Calculated properties

SevenNet-0 (machine-learned potential) gives a neutral O monovacancy (site 1 of 2) in GaAlO3 (R32) (40-atom supercell, referenced to the pure elements) a defect formation energy of 5.3 eV.
LDA predicts that InAlO3 (R32) has a computed energy gap of 2.7 eV.
PBEsol gives a neutral N monovacancy (next to 3 Si) in Ge3Si3N8 (P-6) (28-atom supercell, referenced to the pure elements) (remark: doubtful) a defect formation energy of 5.7 eV.
rSCAN gives a Sc atom occupying a Ta lattice site in ZrTa2C3 (P-3m1) (1 of 8 replaced) an electronic DOS in a window of about ±0.4 eV centered on the Fermi energy of 0.244 states/eV per atom.
PBE+D3(BJ) gives a 2D slab of Mo2S3Te (Cm) (layer count 1) a computed direct gap Eg,dir of 1.571 eV.
LDA predicts that the (100) AgLiS surface (Cmcm) (9.0 Å thick layer) has an electron affinity of 3.4 eV.
LDA gives As2Se3 (C2/m) (remark: doubtful: it includes the strain energy of another functional's geometry) a formation energy per atom of -0.1 eV per atom. As measured, As2Se3 (phase not stated) has a formation enthalpy of -103 kJ/mol, or -0.2135 eV/atom (single crystal, 298.15 K, uncertainty 21 kJ/mol, direct synthesis calorimetry).
PET-OMat-S (machine-learned potential) predicts that the neutral C interstitial in W2MoN3 (P-6m2) (24-atom supercell, referenced to the pure elements) has a defect formation energy of 3.0 eV.
PBE gives a Sb atom occupying a Sn lattice site in rock-salt tin(II) selenide (1 of 16 replaced) a lattice parameter a of 6.062 Å, a mean dopant–neighbour distance over the 6 closest atoms of 2.991 Å and a change in cell volume per atom of 0.294 %.
PBE gives the (11-20) surface of CdHgZn3S5 (R3m) (7.8 Å film) an electron affinity of 3.9 eV.
HSE06 predicts that a 2D slab of In2TeSe (P63mc) (N = 3 layers) (remark: doubtful) has an electron affinity of 4.0 eV.
r2SCAN gives a neutral Zr monovacancy in Zr2TaC3 (P-3m1) (24-atom supercell, referenced to the pure elements) a defect formation energy of 7.9 eV.
PBE+D3(BJ) gives a 2D slab of antimony tritelluride (Sb2Te3) (R-3m) (layer count 1) a cleavage energy Ecl of 0.5 J/m2.
r2SCAN gives AgCoAlO3 (Imm2) (remark: not the ground state) a total magnetic moment per atom of 0.5 μB per atom.
LDA gives ScSbSe2Te (R3m) (remark: doubtful: it includes the strain energy of another functional's geometry) a formation energy per atom of -0.8 eV per atom.
PBE gives the (001) surface of Ge (P43212) (5.3 Å film, hydrogen-capped) a computed energy gap of 1.9 eV.
PBEsol predicts that the (11-20) surface of NiGe (R-3m) (8.4 Å film) has a mean nearest-neighbour (NN) spacing of 2.392 Å, a film thickness measured between the outermost atomic centers of 7.139 Å and a minimum atomic pair distance r_min of 2.272 Å.
PBEsol predicts that a W atom occupying a Mo lattice site (site 1 of 2) in molybdenum mononitride (MoN) (P63/mmc) (1-in-16 doping, with -0.8% equibiaxial strain parallel to (0001)) has an electronic DOS in a window of about ±0.4 eV centered on the Fermi energy of 0.402 states/eV per atom.
PBE predicts that Mn2SbBi (P-6m2) has a lattice parameter a of 4.205 Å, a lattice parameter c of 5.700 Å, a D_calc of 8.384 g/cm^3, a mean nearest-neighbour (NN) spacing of 2.784 Å and a minimum atomic pair distance r_min of 2.752 Å.
HSE06@PBE gives the (0001) surface of alpha-quartz GeO2 (P3221) (15.2 Å film) an ionization potential of 9.8 eV.
WC predicts that the (100) Pt2GeSi surface (Pmma) (5.0 Å thick layer) has an electronic DOS in a window of about ±0.2 eV centered on the Fermi energy of 0.166 states/eV per atom.
revPBE predicts that NbMoS4 (Cm) (remark: doubtful: it includes the strain energy of another functional's geometry) has a formation energy per atom of -0.8 eV per atom.
PBE predicts that a Se atom occupying a N lattice site (next to 1 Ga and 3 In) in InGaN2 (R3m) (1 of 14 replaced) has a lattice parameter a of 3.449 Å, a lattice parameter c of 17.07 Å, a mean dopant–neighbour distance over the 4 closest atoms of 2.497 Å and a change in cell volume per atom of 5.825 %.
PBE gives V substituting for Ta in TaNbWP3 (P3m1) (1 in 4) a substitutional energy of 0.3 eV.
PBE gives the (100) TiPtSi2 surface (Pmn21) (8.1 Å thick layer) a surface energy γ of 1.1 J/m2.
LDA predicts that the (100) matlockite-type BaFCl surface (4.4 Å thick layer) has a computed energy gap of 5.4 eV.
PBEsol predicts that the (010) ZrGeSi surface (Fdd2) (6.8 Å thick layer) has a WF of 3.7 eV.
r2SCAN predicts that a Mo atom occupying a Ta lattice site in TaNbVN3 (R3) (1 of 4 replaced) has a lattice parameter a of 4.994 Å, a lattice parameter c of 8.394 Å, a mean dopant–neighbour distance over the 6 closest atoms of 2.168 Å and a change in cell volume per atom of -0.737 %.
r²SCAN+D4 gives a 2D slab of BiSbTe3 (R3m) (N = 3 layers) (remark: doubtful) an electron affinity of 4.4 eV.
PBEsol gives the (100) surface of In4GaTe5 (C2/m) (12.4 Å film) an electronic DOS in a window of about ±0.2 eV centered on the Fermi energy of 0.381 states/eV per atom.
PBEsol gives Y2ScInF12 (I-42m) a highest Γ-point phonon frequency of the simulation cell of 651.1 cm-1.
PBEsol predicts that a 2D slab of B2PN (remark: doubtful: the cell and its end members may not have kept one structure) has an enthalpy of mixing from the two-dimensional end members BN and BP of the same structure type of 401.6 meV/atom.